Q: What does DD-PBE0 on HSE06 geometries give for a vacancy on the N sublattice in aluminum nitride (charge -2, spin 1/2, about Cs symmetry, nucleus: Al with 4 N at 1.86 to 1.90 Å, 5.24 Å from the atom with the most spin, mean of 2 alike)?
A: The ²⁷Al C_Q is -3.21 MHz and the net unpaired spin inside the atomic Voronoi polyhedron is 0.010 electrons.